Computed values

## AlAs3O6 [Cc]
r2SCAN+rVV10 results
atomic volume: 14.6 A^3/atom

## Hf₃InN₂ [P6₃/mmc, No. 194], isolated H impurity
DFT (r2SCAN) results
enthalpy of solution of H substituting for N: -0.08 eV
heat of solution of hydrogen on the nitrogen sublattice at the solubility limit: 0.72 eV
change in supercell volume on replacing one nitrogen atom with hydrogen: 1.8 Å³

## Y₄Si₃ [I4̄3d, No. 220], interstitial selenium atom (Seᵢ)
DFT (r2SCAN) results
remark: with one Si atom pushed out of its site
excess volume of the cell with one added Se atom over the pristine cell: 18.8 Å³

## Pb₂CsI₅ (001) [I4/mcm, No. 140]
r2SCAN+rVV10 results
ionization potential (IP): 5.00 eV

## Ge5Te4Se [I4/mmm], (101) surface
r2SCAN+rVV10 results
remark: perhaps lowered by a distortion
γ_surf: 0.38 J m⁻²

## Ti₄CN₂ (001) [Cmcm, No. 63]
DFT (r2SCAN) results
work function φ: 3.69 eV

## Ba(BF4)(PF6) [P-62m]
DFT (r2SCAN) results
heat of formation: -3.30 eV atom⁻¹

## PbK₂Te₂ [Cmc2₁, No. 36]
r2SCAN+rVV10 results
atomic volume: 38.1 A^3/atom

## Ga₂CaI₆ [R3, No. 146]
hybrid DFT (HSE06) results
computed E_g (direct): 3.44 eV

## GaSc₂Te [Cmcm, No. 63]
r2SCAN+rVV10 results
ρ: 5.35 g/cm³
E_hull (compound itself excluded from the hull): -2 meV/atom
atomization energy per atom: 4.53 eV atom⁻¹
density of states at the Fermi energy: 0.67 per eV per atom

## InAsO3 [Pnma], (001) surface, atoms: as cut
HSE06, as a correction to r2SCAN+rVV10 results
E_vac − E_VBM (HSE06): 7.27 eV
electron affinity χ calculated with HSE06: 3.85 eV

## In₅P₃Te₃ [P222₁, No. 17]
r2SCAN+rVV10 results
heat of formation: -0.36 eV atom⁻¹